First-principles data

1. SrHgPaCl<sub>6</sub> (space group P-31c, trigonal): r²SCAN+rVV10 J<sub>s</sub> 0.036 T
2. Rb<sub>2</sub>TlCu<sub>2</sub>Cl<sub>6</sub> (space group P-1, triclinic): r²SCAN+rVV10 J<sub>s</sub> 0.037 T, spin polarization P at the Fermi energy -100 %
3. Na<sub>2</sub>PbPaCl<sub>8</sub> (space group P2/m, monoclinic): r²SCAN+rVV10 J<sub>s</sub> 0.034 T
4. MnRh<sub>2</sub>Ir<sub>5</sub> (space group I4/mmm, tetragonal): r2SCAN J<sub>s</sub> 0.21 T, spin polarization P at the Fermi energy 14 %
5. MnCr<sub>2</sub>HfS<sub>6</sub> (space group R3, rhombohedral): r2SCAN J<sub>s</sub> 0.063 T
6. LiGd<sub>2</sub>Ru (space group Fm-3m, cubic): r2SCAN J<sub>s</sub> 2.00 T, spin polarization P at the Fermi energy 50 %
7. NaV<sub>5</sub>Se<sub>8</sub> (space group Cm, monoclinic): r2SCAN J<sub>s</sub> 0.40 T
8. LaCo<sub>2</sub>Ni<sub>3</sub> (space group Pmma, orthorhombic): r2SCAN J<sub>s</sub> 0.57 T, spin polarization P at the Fermi energy -47 %
9. RbPuGeSe3 (space group P21/m): r²SCAN+rVV10 J<sub>s</sub> 0.31 T
10. SrY<sub>3</sub>Ru (space group P6<sub>3</sub>/mmc, hexagonal): r2SCAN J<sub>s</sub> 0.063 T, spin polarization P at the Fermi energy 12 %
11. CeNiV<sub>2</sub>O<sub>8</sub> (space group P-3m1, trigonal): r²SCAN+U J<sub>s</sub> 0.14 T
12. Li<sub>3</sub>LaCe<sub>2</sub>S<sub>6</sub> (space group C2/m, monoclinic): r2SCAN J<sub>s</sub> 0.085 T
13. Sc<sub>5</sub>Pb<sub>3</sub> (space group P6<sub>3</sub>/mcm, hexagonal): r2SCAN J<sub>s</sub> 0.029 T, spin polarization P at the Fermi energy 9 %
14. Fr<sub>2</sub>U<sub>3</sub>S<sub>6</sub> (space group C2/m, monoclinic): r²SCAN+rVV10 J<sub>s</sub> 0.26 T, spin polarization P at the Fermi energy 100 %
15. Ti<sub>4</sub>Fe<sub>3</sub>Rh (space group P4/mmm, tetragonal): r2SCAN J<sub>s</sub> 0.11 T, spin polarization P at the Fermi energy 46 %
16. Li<sub>3</sub>ScU<sub>2</sub>Se<sub>6</sub> (space group C2/m, monoclinic): r2SCAN J<sub>s</sub> 0.25 T, spin polarization P at the Fermi energy 100 %